Calculations on the Pt<sub>Cu</sub> defect (site 1 of 2) in tetragonal NiCu<sub>6</sub>Zn [P4/mmm] (1 of 24 replaced) with r2SCAN+rVV10+SOC yield a density of states within about 0.4 eV of the Fermi level of 0.376 states/eV per atom.
With HSE06, we obtain for a neutral Rh-on-Al antisite (next to 8 Rh) in Rh3PtAl4 [P4/mmm] (32-atom cell) a density of states within about 0.4 eV of the Fermi level of 0.310 states/eV per atom.
Calculations on a neutral Pd vacancy (site 2 of 5) in HfPd14Al [P4/mmm] (32-atom cell) with r2SCAN yield a density of states within about 0.4 eV of the Fermi level of 0.930 states/eV per atom.
With SOGGA, we obtain for the C<sub>N</sub> defect in tetragonal U<sub>2</sub>N<sub>2</sub>Te [I4/mmm] (1 of 10 replaced) a density of states within about 0.4 eV of the Fermi level of 1.588 states/eV per atom, a spin polarisation near the Fermi level of 86.84 %, a net spin moment of the cell of 18.96 μB and a largest spin moment on one atom of 1.861 μB.
Calculations on the neutral V<sub>As</sub> defect (site 2 of 2) in hexagonal Y<sub>4</sub>As<sub>3</sub>Te [P6<sub>3</sub>/mmc] (supercell of 48 atoms) with HSE06 yield a density of states within about 0.4 eV of the Fermi level of 0.259 states/eV per atom.
With PBEsol, we obtain for the neutral V<sub>Pd</sub> defect in tetragonal PdCuAsO [P4/nmm] (supercell of 32 atoms) a density of states within about 0.4 eV of the Fermi level of 0.431 states/eV per atom.
Calculations on orthorhombic Sc<sub>4</sub>PS<sub>2</sub> [Cmcm] with r2SCAN yield a density of states within about 0.4 eV of the Fermi level of 0.562 states/eV per atom.
With HSE06, we obtain for monoclinic Ge<sub>2</sub>SbTe<sub>3</sub> [P2<sub>1</sub>/m] a density of states within about 0.4 eV of the Fermi level of 0.213 states/eV per atom.
Calculations on the neutral V<sub>Ag</sub> defect in cubic TaCo<sub>4</sub>Ag [F-43m] (supercell of 24 atoms) with HISS yield a density of states within about 0.4 eV of the Fermi level of 0.418 states/eV per atom, a spin polarisation near the Fermi level of -27.02 %, a net spin moment of the cell of 23.06 μB and a largest spin moment on one atom of 2.000 μB.
Calculations on a neutral Nb-on-Pd antisite (site 1 of 5) in NbPd14Al [P4/mmm] (32-atom cell) with HSE06 yield a density of states within about 0.4 eV of the Fermi level of 0.484 states/eV per atom.
Calculations on the neutral V<sub>Cu</sub> defect in tetragonal IrCuIn<sub>4</sub> [P4/mmm] (supercell of 24 atoms) with r2SCAN yield a density of states within about 0.4 eV of the Fermi level of 0.432 states/eV per atom.
Calculations on Lu substituting for Sc (6-fold site) in Sc5InAl2 [I4/mcm] (1 in 20) with MS0 yield a density of states within about 0.4 eV of the Fermi level of 0.891 states/eV per atom.